Computed values

Crystal  Space group  Case  Method  Mean lattice thermal conductivity κ_L at 300 K (BTE, machine learning potential) [W m-1 K-1]  Largest eigenvalue of the κ_l tensor at 300 K (MLIP + BTE) [W m-1 K-1]  Lattice thermal conductivity along the least conductive direction at 300 K (BTE, machine-learned potential) [W m-1 K-1]  max-to-min anisotropy ratio of the phonon thermal conductivity at 300 K from BTE calculations with a machine-learned force field  Isotopically pure mean κ_L at 300 K (MLIP, BTE) [W m-1 K-1]  Average fractional linewidth Γ/ω at T = 300 K from the phonon BTE with an ML potential [%]
Nd4Ti3O12  R-3, no. 148  temperature: 300  Boltzmann equation in PET-OMat, on a structure that the potential relaxed and DFT didn't  1.71  1.90  1.33  1.43  1.71  5.90